Crystal & Symmetry & Case & Method & Remark & Result \\
\hline
monoclinic hafnia & No. 14 & aluminum on the hafnium site paired with silicon on the hafnium site, charge state -1 & r²SCAN & - & Bader charge of one Hf atom 3.9 Å from the defect center 2.64 e; Bader charge of one O atom 4.4 Å from the defect center -1.29 e; Bader charge of one Hf atom 5.3 Å from the defect center 2.64 e; Bader charge of one O atom 6.0 Å from the defect center -1.29 e \\
α-cristobalite SiO2(101) with 4.9 single silanols per nm² & - & Hf atom (in C12H29HfO4; bonded to 4 O, and to 2 O of the surface) of reacted Hf(OiPr)4 (turned into C12H29HfO4 (with H from the slab, on O)), coverage 0.61 per nm² & r²SCAN on r²SCAN+rVV10 geometries & other products may be lower & ground-state QTAIM charge of Hf 2.64 e; Hf Bader charge (core-hole state, incl. hole charge) 2.79 e; adsorbate Bader electron gain in the core-hole state (overstates charge transfer) 0.21 \\